Calculated properties

zinc-blende InP (F-43m), O on P's site next to O on P's site, charge +1, spin 1/2, about Cs symmetry, nucleus: P with 4 In at 2.56 Å, 6.53 Å from the atom with the most spin, mean of 2 alike | HSE (remark: this charge is never the stable one; the isotropic part lacks core polarization) | isotropic hfcc a(³¹P): 18.9 MHz | ³¹P anisotropic hyperfine coupling constant b (A∥ = a + 2b): 3.93 MHz
cubic gallium phosphide, defect pair of a substitutional silicon impurity at the gallium site and a substitutional oxygen impurity at the phosphorus site (Si_Ga–O_P), charge -1, spin 1/2, about C1 symmetry, nucleus: P with 4 Ga at 2.35 to 2.57 Å, 2.57 Å from the atom with the most spin | DD-PBE0 on HSE06 geometries (remark: this charge is never the stable one; the isotropic part lacks core polarization) | isotropic hfcc a(³¹P): 234 MHz | ³¹P anisotropic hyperfine coupling constant b (A∥ = a + 2b): 5.90 MHz
α-quartz silica (P3₂21, #154), defect pair of a substitutional zirconium impurity at the silicon site and a substitutional phosphorus impurity at the silicon site (Zr_Si–P_Si), charge 0, spin 1/2, about C1 symmetry, nucleus: P with 4 O at 1.58 to 1.73 Å, part of the defect and with the most spin | HSE (remark: this charge is never the stable one; the isotropic part lacks core polarization) | isotropic hfcc a(³¹P): 3338 MHz | ³¹P anisotropic hyperfine coupling constant b (A∥ = a + 2b): 150 MHz
wurtzite gallium nitride, defect pair of a native nitrogen interstitial and a substitutional phosphorus impurity at the nitrogen site (Nᵢ–P_N), charge 0, spin 1/2, about Cs symmetry, nucleus: P with 1 N at 1.61 Å and 4 Ga at 2.17 to 2.67 Å, part of the defect and with the most spin | PBEsol on HSE06 geometries (remark: the isotropic part lacks core polarization; in a test radical the isotropic part was over 25% off the all-electron value) | isotropic hfcc a(³¹P): 121 MHz | ³¹P anisotropic hyperfine coupling constant b (A∥ = a + 2b): 200 MHz